Computed values

HSE predicts that the Cu–Sn complex (Cu(i)–Sn(Hf)) in baddeleyite-type hafnium dioxide (defect charge +2, electron spin 1/2, point symmetry ~C1) has an integrated spin density summed over all Cu sites of 0.65 electrons, an integrated spin density summed over all Hf sites of -0.01 electrons, an integrated spin density summed over all O sites of 0.36 electrons and an integrated spin density summed over all Sn sites of 0.00 electrons.
r2SCAN on HSE06 geometries gives the S–Cu complex (SO–CuZn) in B4 zinc(II) oxide (+1 charge state, spin-1, near-Cs symmetry) (remark: another electronic state than HSE06's) an integrated spin density summed over all Cu sites of 0.80 electrons, an integrated spin density summed over all O sites of 0.77 electrons, an integrated spin density summed over all S sites of 0.32 electrons and an integrated spin density summed over all Zn sites of 0.11 electrons.